Simulation summary

* BePb2SSe2 (P-3m1): GGA-PBEsol (remark: without LO-TO splitting) highest Γ-point phonon frequency 313 1/cm